Computed values

When an O vacancy holding two H in amorphous InGaZnO<sub>4</sub> (cooled at 270 K/ps) (mean across sites) is calculated with DD-PBE0 + transition-state theory with r2SCAN prefactors (remark: a learned potential made the glass; not checked against measurements; in r2SCAN it would probably ionise first at some sites), the log10 of the lowest-barrier hop rate per second, two H on metals → one H on metal + hydroxyl, charge 0, 100 °C is -3.1, the log10 of the lowest-barrier hop rate per second, two H on metals → one H on metal + hydroxyl, charge 0, 250 °C is 1.6 and the log10 of the lowest-barrier hop rate per second, two H on metals → one H on metal + hydroxyl, charge 0, 400 °C is 4.3. When two H trapped at one O vacancy in amorphous In–Ga–Zn–O with an In:Ga:Zn cation ratio of 1:3:2 (mean across sites) is calculated with r2SCAN + transition-state theory (remark: a learned potential made the glass; not checked against measurements; leaves out hops that are too fast for the theory, which lowers the mean), the log10(k/s⁻¹) of the lowest-barrier metal-to-metal H hop at 250 °C, q = 0 is 6.8 and the log10(k/s⁻¹) of the lowest-barrier metal-to-metal H hop at 400 °C, q = 0 is 8.2. We ran DD-PBE0 + transition-state theory with r2SCAN prefactors on O at an interstitial site in amorphous In-Zn oxide (In:Zn = 1:3 at. ratio) (mean across sites) (remark: a learned potential made the glass; not checked against measurements; it may sooner change its charge at some sites; a lower hop is often missed) and found that its log10(rate/s⁻¹) of the lowest-barrier onward hop of the spare oxide ion, q = -2, T = 100 °C is 3.5, its log10(rate/s⁻¹) of the lowest-barrier onward hop of the spare oxide ion, q = -2, T = 250 °C is 6.2 and its log10(rate/s⁻¹) of the lowest-barrier onward hop of the spare oxide ion, q = -2, T = 400 °C is 7.7.